Calculated properties

compound, space group, system, functional, remark, result
monoclinic Cs₄PtO₄, C2/m, -, r²SCAN, -, DOS within ~0.2 eV of EF 1.166 states/eV per atom
trigonal Hf₃Zr₅N₈, P3m1, "Ta(Zr) (site 2 of 5), Ta doping level: 20%", r2SCAN+SOC, -, DOS within ~0.4 eV of EF 0.257 states/eV per atom
YMnGe, -, "slab cut parallel to the (001) plane, roughly 14 angstroms thick, using the ordered phase's crystallographic axes, outermost yttrium atoms replaced by magnesium", HISS, -, calculated band gap Eg 0.00 eV
monoclinic YSc₂N₃, P2₁/m, "(100) facet, 11.3 Å thick film", LDA, doubtful: it includes the strain energy of another functional's geometry, surface energy 3.05 J m-2
tetragonal HfTiNbPd, P4mm, "(110) facet, 9.2 Å thick film", GGA-PBEsol, -, calculated band gap Eg 0.00 eV
orthorhombic CsTlCu₂Cl₄, I222, "(010) facet, 7.9 Å thick film", HISS, -, calculated minimum direct band gap 5.282 eV
tetragonal Li₂BaGeO₄, I4̄2m, "Ga(Ge), Ga doping level: 12.5%", r²SCAN, -, cell length a 5.384 Å; c 7.171 Å; mean dopant–neighbour distance over the 4 closest atoms 1.852 Å; relative change in volume per atom -0.026 %
monoclinic ZnAs₂, P2₁/c, "(001) facet, 7.8 Å thick film", GGA-PBEsol, -, surface energy 0.59 J m-2
LaAs2, P21/c, "(001) surface, 20.3 Å film", r²SCAN, -, electron affinity 3.30 eV
tetragonal Y₄Sc₃, I4/mmm, "(101) facet, 6.8 Å thick film", vdW-DF, -, work function Φ 2.31 eV
tetragonal Cs₂CaCl₂I₂, I4/mmm, -, AM05, -, electron effective mass 0.49 mₑ
rhombohedral Pd₄Bi₄Te₃Se, R3, -, optB88-vdW, -, average volume per atom 26.0 Å^3/atom
orthorhombic HfTiAg₂, Cmm2, -, r²SCAN, -, DOS within ~0.4 eV of EF 0.540 states/eV per atom; G_Hill 54.10 GPa; E_VRH 142.0 GPa; Hill-averaged Poisson ratio 0.313; longitudinal wave velocity of the polycrystalline aggregate 4.423 km/s; transverse wave speed cT in a polycrystalline solid 2.309 km/s
tetragonal Mg₂Rh, I4/mmm, -, r2SCAN+rVV10, -, DOS within ~0.2 eV of EF 0.307 states/eV per atom; ⟨vF⟩ 7.741 10⁵ m/s
hexagonal TiPdGe, P6₃mc, -, LDA, doubtful: it includes the strain energy of another functional's geometry, ΔEf -0.69 eV atom⁻¹
MgTiGa2, P4/mmm, -, LDA, -, DOS within ~0.4 eV of EF 0.437 states/eV per atom
cubic NbCr, Pm3̄m, "(110) facet, 6.5 Å thick film", GGA-PBEsol, -, magnetization M 0.46 μB per atom
rhombohedral Pd₃In₂S₂, R3̄m, "N(S), substituted fraction x = 1/8", r²SCAN, -, DOS within ~0.4 eV of EF 0.395 states/eV per atom
trigonal Mg₃ScZn₈, P3m1, "V(Zn)⁰ (site 3 of 4), relative to the pure elements, supercell of 36 atoms", GGA-PBEsol, doubtful, ΔEf 1.03 eV
GeO2, Pna21, "(100) surface, 5.2 Å film", HSE, -, electron affinity 3.88 eV
hexagonal HfSe, P6₃/mmc, "V(Hf)⁰, 36-atom cell, Se-rich growth conditions", r2SCAN+SOC, doubtful: it includes the strain energy of another functional's geometry, ΔEf -1.81 eV
trigonal LaScPd₂Ga₂, P3̄m1, -, GGA-PBEsol, -, average volume per atom 19.4 Å^3/atom
Sc2HfPd9, P4/mmm, "neutral Pd vacancy (site 1 of 4), 24-atom cell, from the pure elements", r²SCAN, -, ΔEf 2.09 eV
trigonal Y₃PtPd₂In₃, P31m, "V(Pd)⁰, relative to the pure elements, supercell of 27 atoms", SevenNet-l3i5 (machine-learned potential), -, ΔEf 1.85 eV
TiRu6Al5, Cmmm, "(010) surface, 12.7 Å film", PET-MAD-S 1.6 (machine-learned potential), -, surface energy 2.36 J m-2
rhombohedral Y₈C₃NSe₄, R3̄m, "Cl(Se) (site 1 of 2), substituted fraction x = 1/8", GGA-PBEsol, -, substitution energy -0.08 eV
trigonal SrRuTeO₆, P312, "Teᵢ⁰, relative to the pure elements, supercell of 27 atoms", r2SCAN+D3(BJ), doubtful: it includes the strain energy of another functional's geometry, ΔEf 3.97 eV
rhombohedral Au₂Sn₃, R3̄c, "Pt(Au), substituted fraction x = 1/12", r2SCAN+D3(BJ)-ATM, -, DOS within ~0.4 eV of EF 0.414 states/eV per atom
tetragonal Cd₃Hg₂S₄Se, I4̄m2, "(100) facet, 4.2 Å thick film", HISS, -, electron affinity 3.67 eV
tetragonal Na₄SnSe₄, P4̄2₁c, "(001) facet, 10.9 Å thick film", vdW-DF3-opt1, doubtful: it includes the strain energy of another functional's geometry, surface energy 0.43 J m-2
monoclinic HgIn₂Se₂Te₂, C2, "Ga(In) (site 1 of 2), substituted fraction x = 1/10", r2SCANh+SOC, -, calculated widest gap in the density of states around EF 1.239 eV; calculated occupied-unoccupied gap 1.239 eV
monoclinic Pd₅Sn, C2/m, "(100) facet, 4.1 Å thick film", r²SCAN, -, average nearest-neighbor distance 2.683 Å; film thickness t from the outermost nuclear positions 2.633 Å; minimum nearest-neighbour distance 2.633 Å